Simulation summary

vapor-phase ligand metathesis of WH(O)Cl₃ with SiH₄ giving WH₂(O)Cl₂ and SiH₃Cl / transition-state theory with Eckart tunneling on r2SCAN-D4//ωB97X-D3(BJ) (ωB97X-V for some structures) (remark: not checked against measurements; part of the path wasn't followed, so the barrier may be higher) / log10 of the high-pressure-limit rate constant (cm³ molecule⁻¹ s⁻¹) at 100 °C: -24.3 / log10 of the high-pressure-limit rate constant (cm³ molecule⁻¹ s⁻¹) at 200 °C: -22.1 / log10 of the high-pressure-limit rate constant (cm³ molecule⁻¹ s⁻¹) at 300 °C: -20.6 / log10 of the high-pressure-limit rate constant (cm³ molecule⁻¹ s⁻¹) at 400 °C: -19.5
BN in F-43m, B on N's site, net spin 2 μB at charge 0 and 1 μB at charge -1 / r²SCAN (remark: the spin is unsure; this method missed its lab check) / (0/−1) thermodynamic transition level above the valence band edge: 2.02 eV / (0/−1) thermodynamic transition level below the conduction band edge: 2.98 eV